Simulation summary

In₃Pt₄Rh₂Sn₅ in Pm by vdW-DF2 (remark: doubtful: it includes the strain energy of another functional's geometry) -> energy of mixing from RhPt2Sn4 and RhPt2In4 in the R-3m structure -14.99 meV/atom
As₂GeNi₅ in Immm, (001) face, 5.6 Å thick layer by LDA -> density of states within about 0.2 eV of the Fermi level 0.944 states/eV per atom